Computed values

1. orthorhombic RbK₂CrO₄ [Fmm2, No. 42]: r2SCAN+U volume 18.3 Å³ per atom
2. orthorhombic Cu₈GeSe₆ [Pmn2₁, No. 31]: HSE06 calculated band gap 1.08 eV